First-principles data

Q: What does r2SCAN+rVV10 give for substitutional bismuth on the germanium site (Bi_{Ge}) in Li₂VGeO₅ [P4/nmm, no. 129] (1/4 substitution)?
A: The net spin magnetization integrated over the cell is 3 μ_B and the largest single-site spin moment (m_max) is 0.601 μ_B.

Task: estimate the GAM result for substitutional indium on the magnesium site (InMg) in Mg₂MnO₃ [C2/m, no. 12] (1/8 substitution) (remark: doubtful).
Answer: net spin magnetization integrated over the cell 0.019 μ_B and largest single-site spin moment (m_max) 4.389 μ_B

Q: What does DFT (PBEsol) give for substitutional hafnium on the silver site (HfAg) in 3R-AgInO₂ (1/7 substitution) (remark: doubtful)?
A: The net spin magnetization integrated over the cell is 0.333 μ_B.

Q: What does WC give for a neutral gallium vacancy defect (VGa) (site 3 of 3) in Ga₂AlN₃ [P4̄m2, no. 115] (supercell of 48 atoms)?
A: The net spin magnetization integrated over the cell is 3 μ_B and the largest single-site spin moment (m_max) is 0.240 μ_B.

Q: What does rMS-RPBEl give for Re substituting for Zn (site 2 of 2) in 4H-ZnS [P63mc] (1 in 16)?
A: The net spin magnetization integrated over the cell is 1.001 μ_B and the largest single-site spin moment (m_max) is 0.596 μ_B.

Q: What does hybrid DFT (HSE06) give for a neutral indium-on-phosphorus antisite defect (InP) (next to 1 Al and 3 In) in InAl₃P₃As [R3m, no. 160] (supercell of 32 atoms) (remark: doubtful)?
A: The net spin magnetization integrated over the cell is 0.500 μ_B and the largest single-site spin moment (m_max) is 0.092 μ_B.

Q: What does DFT (PBEsol) give for substitutional chromium on the niobium site (CrNb) in trigonal LiNbO₃ (1/8 substitution)?
A: The net spin magnetization integrated over the cell is 0.998 μ_B and the largest single-site spin moment (m_max) is 0.946 μ_B.

Task: estimate the DFT (LDA) result for a neutral lithium vacancy defect (VLi) (site 3 of 3) in Li₇NbO₆ [R3, no. 146] (supercell of 28 atoms).
Answer: net spin magnetization integrated over the cell 1 μ_B and largest single-site spin moment (m_max) 0.256 μ_B

Task: estimate the r2SCAN+D3(BJ)-ATM result for a neutral Li-on-Al antisite in LiZn2AlO4 [I-42m] (40-atom cell).
Answer: net spin magnetization integrated over the cell 2 μ_B and largest single-site spin moment (m_max) 0.265 μ_B

Q: What does WC give for a neutral Cr vacancy (site 2 of 2) in CaCr2HfO6 [R3] (40-atom cell)?
A: The net spin magnetization integrated over the cell is 0.000 μ_B and the largest single-site spin moment (m_max) is 2.636 μ_B.

Task: estimate the DFT (LDA) result for a neutral Br vacancy in CsO4Br [I41/amd] (24-atom cell) (remark: doubtful: the run may have ended in a false, metastable or unconverged electronic or spin state).
Answer: net spin magnetization integrated over the cell 2.998 μ_B and largest single-site spin moment (m_max) 0.597 μ_B

Task: estimate the DFT (PBEsol) result for a neutral hydrogen vacancy defect (VH) in RbHS [P2₁/m, no. 11] (supercell of 36 atoms).
Answer: net spin magnetization integrated over the cell 1 μ_B

Task: estimate the OFR2 result for Ta substituting for Hf in HfFeZn4 [F-43m] (1 in 4) (remark: doubtful: the moment doesn't fit the electron count, so bands are partly filled on this k-mesh).
Answer: net spin magnetization integrated over the cell 4.698 μ_B and largest single-site spin moment (m_max) 2.139 μ_B

Q: What does r2SCAN+D3(BJ) give for substitutional iodine on the tellurium site (ITe) in LiLuSTe [P3m1, no. 156] (1/9 substitution) (remark: doubtful: the moment doesn't fit the electron count, so bands are partly filled on this k-mesh)?
A: The net spin magnetization integrated over the cell is 0.750 μ_B and the largest single-site spin moment (m_max) is 0.034 μ_B.

Q: What does DFT (PBEsol) give for a neutral Se vacancy (site 1 of 2) in RbCrSe2 [R3m] (28-atom cell)?
A: The net spin magnetization integrated over the cell is 23 μ_B and the largest single-site spin moment (m_max) is 3.099 μ_B.

Q: What does optB86b-vdW give for a neutral zirconium vacancy defect (VZr) (site 1 of 2) in Zr₃WN₆ [Cmc2₁, no. 36] (supercell of 40 atoms) (remark: doubtful)?
A: The net spin magnetization integrated over the cell is 0.314 μ_B and the largest single-site spin moment (m_max) is 0.061 μ_B.